Compound & Symmetry & System & Functional & Elastic strain energy [meV atom⁻¹] & Stress in shear [GPa] \\
\hline
HfTa$_{2}$WO$_{10}$ & P4mm, #99 & under +3.6% shear between [110] and [001] & r2SCAN+SOC & 1.107 & 0.784 \\